Calculated properties

| crystal | system | theory | remark | result |
|---|---|---|---|---|
| vacant O site with 2 additional F near the a-SiO2/a-InGaZnO4 interface (model #2) | in the amorphous SiO2, 5.7 Å away from interface 2 | r2SCAN meta-GGA | one site in one model; not checked against measurements | passivation reaction energy (negative if exothermic) exchanging atoms with F2 molecules (Fermi level at mid-gap of amorphous InGaZnO4) -8.55 eV; passivation reaction energy (negative if exothermic) from 2 HF, releasing H2 (Fermi level at mid-gap of amorphous InGaZnO4) -2.91 eV |
| substitutional Al on an Ga site with added F near the amorphous Al2O3/amorphous InGaZnO4 interface | in the amorphous InGaZnO4, 0.4 Å away from interface 1 | r2SCAN meta-GGA | one site in one model; includes a wider rearrangement of the stack; not checked against measurements | passivation reaction energy (negative if exothermic) exchanging atoms with F2 molecules (Fermi level at mid-gap of amorphous InGaZnO4) -2.00 eV; passivation reaction energy (negative if exothermic) from HF, releasing 1/2 H2 (Fermi level at mid-gap of amorphous InGaZnO4) 0.82 eV |